{"formula": "NiAuIn", "sg": "F-43m", "xc": "PET-OMat-S (machine-learned potential)", "remark": "without LO-TO splitting", "ω_max(Γ) [cm^-1]": 189}